According to DFT (r2SCAN), orthorhombic Al3Au5Sr2 (space group #72) has a width of the energy range where the principal components of Re ε differ in sign of 0.00 eV and an absorptive part ε2 of the interband dielectric function averaged from 800 to 2500 nm of 51.
According to DFT (r2SCAN), orthorhombic Zn9Ni2Ca3 (space group #71) has a width of the energy range where the principal components of Re ε differ in sign of 0.00 eV and an absorptive part ε2 of the interband dielectric function averaged from 800 to 2500 nm of 46.
At the DFT (r2SCAN) level, AgGa2Al2 (space group R-3m) shows a width of the energy range where the principal components of Re ε differ in sign of 0.00 eV and an absorptive part ε2 of the interband dielectric function averaged from 800 to 2500 nm of 102.
According to DFT (r2SCAN), Y3MgZn8 (space group R3m) has a width of the energy range where the principal components of Re ε differ in sign of 0.00 eV and an absorptive part ε2 of the interband dielectric function averaged from 800 to 2500 nm of 56.
According to DFT (r2SCAN), CaRh2PdGa4 (space group R-3m) has a width of the energy range where the principal components of Re ε differ in sign of 0.00 eV and an absorptive part ε2 of the interband dielectric function averaged from 800 to 2500 nm of 33.
At the DFT (r2SCAN) level, trigonal SnCuAs (space group #156) shows a width of the energy range where the principal components of Re ε differ in sign of 0.23 eV and an absorptive part ε2 of the interband dielectric function averaged from 800 to 2500 nm of 14.
At the DFT (r2SCAN) level, hexagonal Ga3Au2RhMg3 (space group #189) shows a width of the energy range where the principal components of Re ε differ in sign of 0.00 eV and an absorptive part ε2 of the interband dielectric function averaged from 800 to 2500 nm of 43.
At the DFT (r2SCAN) level, tetragonal Ga4PtRh3Y2 (space group #115) shows a width of the energy range where the principal components of Re ε differ in sign of 0.00 eV and an absorptive part ε2 of the interband dielectric function averaged from 800 to 2500 nm of 41.
According to DFT (r2SCAN), tetragonal Ga4AgSc5 (space group #123) has a width of the energy range where the principal components of Re ε differ in sign of 0.00 eV and an absorptive part ε2 of the interband dielectric function averaged from 800 to 2500 nm of 35.
According to DFT (r2SCAN), hexagonal Al3CuLa2 (space group #194) has a width of the energy range where the principal components of Re ε differ in sign of 0.00 eV and an absorptive part ε2 of the interband dielectric function averaged from 800 to 2500 nm of 46.
According to DFT (r2SCAN), orthorhombic Al2IrY (space group #63) has a width of the energy range where the principal components of Re ε differ in sign of 0.00 eV and an absorptive part ε2 of the interband dielectric function averaged from 800 to 2500 nm of 27.
According to DFT (r2SCAN), orthorhombic RhMg4Y (space group #51) has a width of the energy range where the principal components of Re ε differ in sign of 0.00 eV and an absorptive part ε2 of the interband dielectric function averaged from 800 to 2500 nm of 45.
According to DFT (r2SCAN), trigonal VNb4Ta (space group #164) has a width of the energy range where the principal components of Re ε differ in sign of 0.00 eV and an absorptive part ε2 of the interband dielectric function averaged from 800 to 2500 nm of 63.
According to DFT (r2SCAN), tetragonal ZnMgBa2 (space group #123) has a width of the energy range where the principal components of Re ε differ in sign of 0.00 eV and an absorptive part ε2 of the interband dielectric function averaged from 800 to 2500 nm of 25.
At the DFT (r2SCAN) level, tetragonal Ga4PdRh3Ca2 (space group #115) shows a width of the energy range where the principal components of Re ε differ in sign of 0.00 eV and an absorptive part ε2 of the interband dielectric function averaged from 800 to 2500 nm of 47.
At the DFT (r2SCAN) level, orthorhombic Al3Ga8In3 (space group #71) shows a width of the energy range where the principal components of Re ε differ in sign of 0.00 eV and an absorptive part ε2 of the interband dielectric function averaged from 800 to 2500 nm of 122.
At the DFT (r2SCAN) level, tetragonal Zn3RhY4 (space group #123) shows a width of the energy range where the principal components of Re ε differ in sign of 0.00 eV and an absorptive part ε2 of the interband dielectric function averaged from 800 to 2500 nm of 21.
According to DFT (r2SCAN), CaYAuGa (space group P4mm) has a width of the energy range where the principal components of Re ε differ in sign of 0.00 eV and an absorptive part ε2 of the interband dielectric function averaged from 800 to 2500 nm of 45.
At the DFT (r2SCAN) level, orthorhombic AuTh (space group #63) shows a width of the energy range where the principal components of Re ε differ in sign of 0.00 eV and an absorptive part ε2 of the interband dielectric function averaged from 800 to 2500 nm of 41.
At the DFT (r2SCAN) level, orthorhombic ZnAgMg (space group #74) shows a width of the energy range where the principal components of Re ε differ in sign of 0.00 eV and an absorptive part ε2 of the interband dielectric function averaged from 800 to 2500 nm of 45.
According to DFT (r2SCAN), YPdZn (space group C2/m) has a width of the energy range where the principal components of Re ε differ in sign of 0.00 eV and an absorptive part ε2 of the interband dielectric function averaged from 800 to 2500 nm of 41.
At the DFT (r2SCAN) level, hexagonal Nb3C2As (space group #194) shows a width of the energy range where the principal components of Re ε differ in sign of 0.00 eV and an absorptive part ε2 of the interband dielectric function averaged from 800 to 2500 nm of 52.
According to DFT (r2SCAN), tetragonal Sn6InLa (space group #123) has a width of the energy range where the principal components of Re ε differ in sign of 0.00 eV and an absorptive part ε2 of the interband dielectric function averaged from 800 to 2500 nm of 82.
At the DFT (r2SCAN) level, hexagonal PtRh3Ru3 (space group #176) shows a width of the energy range where the principal components of Re ε differ in sign of 0.00 eV and an absorptive part ε2 of the interband dielectric function averaged from 800 to 2500 nm of 100.
According to DFT (r2SCAN), tetragonal InPt2MgSr (space group #119) has a width of the energy range where the principal components of Re ε differ in sign of 0.00 eV and an absorptive part ε2 of the interband dielectric function averaged from 800 to 2500 nm of 25.
According to DFT (r2SCAN), Pd3Bi2Sb2 (space group C2/m) has a width of the energy range where the principal components of Re ε differ in sign of 0.00 eV and an absorptive part ε2 of the interband dielectric function averaged from 800 to 2500 nm of 53.
According to DFT (r2SCAN), hexagonal Cd3Li (space group #194) has a width of the energy range where the principal components of Re ε differ in sign of 0.00 eV and an absorptive part ε2 of the interband dielectric function averaged from 800 to 2500 nm of 40.
According to DFT (r2SCAN), tetragonal Mo8V (space group #139) has a width of the energy range where the principal components of Re ε differ in sign of 0.00 eV and an absorptive part ε2 of the interband dielectric function averaged from 800 to 2500 nm of 25.
According to r2SCAN+rVV10, Ac4ThP5 (space group I4/m) has a width of the energy range where the principal components of Re ε differ in sign of 0.00 eV and an absorptive part ε2 of the interband dielectric function averaged from 800 to 2500 nm of 1.1.
At the DFT (r2SCAN) level, orthorhombic InCu2Mg6 (space group #71) shows a width of the energy range where the principal components of Re ε differ in sign of 0.00 eV and an absorptive part ε2 of the interband dielectric function averaged from 800 to 2500 nm of 83.
At the DFT (r2SCAN) level, monoclinic SnAu2Ca8 (space group #12) shows a width of the energy range where the principal components of Re ε differ in sign of 0.00 eV and an absorptive part ε2 of the interband dielectric function averaged from 800 to 2500 nm of 34.
According to DFT (r2SCAN), tetragonal Zn3Pd2Zr (space group #99) has a width of the energy range where the principal components of Re ε differ in sign of 0.00 eV and an absorptive part ε2 of the interband dielectric function averaged from 800 to 2500 nm of 43.